Simulation summary

Crystal; Method; Remark; Result
orthorhombic TiSi(001) covered by monoclinic NbAs₂(201̄); r2SCAN+rVV10; -; "separation work 2.08 J m⁻²; closest atomic contact across the interface 2.34 Å; work function of the film minus that of the substrate 1.02 eV"
fcc Cu(110) covered by orthorhombic IrSi(101), lattice match 4; r2SCAN+rVV10; -; "separation work 3.06 J m⁻²; closest atomic contact across the interface 2.22 Å; work function of the film minus that of the substrate 0.654 eV"
bcc W(110) covered by ZrSi2-type HfGe₂(010); r2SCAN+rVV10; -; "separation work 4.52 J m⁻²; closest atomic contact across the interface 2.56 Å; work function of the film minus that of the substrate -1.11 eV"
Im-3m Li(110) on Pmmn Cu3Al(100), fit 2; r2SCAN+rVV10; -; "separation work 1.93 J m⁻²; closest atomic contact across the interface 2.39 Å; work function of the film minus that of the substrate -1.67 eV"
tetragonal AgIn₅Se₈(001) covered by tetragonal ThOTe(001); r2SCAN+rVV10; -; "separation work 0.435 J m⁻²; closest atomic contact across the interface 2.88 Å; dipole-induced potential shift at the interface -0.0488 eV"
CaF₂(111) with a Pt₃Sn(111) overlayer; r2SCAN+rVV10; this method failed a lab check: a work of adhesion's change between two substrates; "ideal work of separation (W_sep) 0.430 J m⁻²; work of adhesion (limited to the metal's work of cohesion) 0.433 J m⁻²; contact angle (CA) 138 °"
cubic BaSnO₃(100) covered by pyrite-type PdAs₂(100); r2SCAN+rVV10; this method failed a lab check: work of separation; separation work 1.31 J m⁻²
cubic InP(110) covered by orthorhombic Cu₂GeTe₃(010); r2SCAN+rVV10; this method failed a lab check: work of separation; separation work 1.25 J m⁻²
orthorhombic SiSe₂(100) covered by fcc Au(111), lattice match 2; r2SCAN+rVV10; this method failed a lab check: work of separation; separation work 0.293 J m⁻²
tetragonal ZnSnP₂(101) covered by rhombohedral CsICl₂(011̄2); r2SCAN+rVV10; -; "separation work 0.566 J m⁻²; closest atomic contact across the interface 2.11 Å; dipole-induced potential shift at the interface -0.375 eV"
Pd(111) on BaO(110) (rock salt structure); r2SCAN+rVV10; this method failed a lab check: a work of adhesion's change between two substrates; "ideal work of separation (W_sep) 1.43 J m⁻²; work of adhesion (limited to the metal's work of cohesion) 1.43 J m⁻²; contact angle (CA) 104 °"
cubic TiN(100) covered by cubic FeNi₃(100); r2SCAN+rVV10; -; "separation work 2.79 J m⁻²; closest atomic contact across the interface 1.97 Å; work function of the film minus that of the substrate 2.10 eV"
rhombohedral Bi₄Se₃(0001) covered by bcc W(110); r2SCAN+rVV10; -; "separation work 2.07 J m⁻²; closest atomic contact across the interface 2.51 Å; work function of the film minus that of the substrate 0.113 eV"
rhombohedral CdCl₂(0001) covered by orthorhombic NiSi(001); r2SCAN+rVV10; this method failed a lab check: work of separation; separation work 0.350 J m⁻²
Fm-3m PbTe(110) on P42/nmc ZrO2(100), fit 2; r2SCAN+rVV10; -; "separation work 0.711 J m⁻²; closest atomic contact across the interface 2.36 Å; dipole-induced potential shift at the interface 0.952 eV"
cubic ScPd₃(111) covered by cubic YPd₃(111); r2SCAN+rVV10; -; "separation work 3.71 J m⁻²; closest atomic contact across the interface 2.81 Å; work function of the film minus that of the substrate -0.381 eV"